First-principles data

crystal & symmetry & case & theory & calculated maximum bandgap in the neighbourhood of the Fermi energy [eV] & calculated occupied-unoccupied gap [eV] \\
\hline
lanthanum zinc vanadium oxide (La2ZnVO6) & R-3 & - & AM05 & 1.948 & 0.000 \\
scandium indium nitride (ScInN2) & P3m1 & Ge_Sc (site 1 of 3), substituted fraction x = 1/9 & DFT (PBEsol) & 0.678 & 0.000 \\
CdZn3S3Se & P3m1 & Mg substituting for Cd (next to 4 S), 1 in 8 & DFT (PBEsol) & 0.730 & 0.730 \\
Ge4S3Sn3Te4 & Cm & - & HSE06 hybrid DFT & 0.648 & 0.648 \\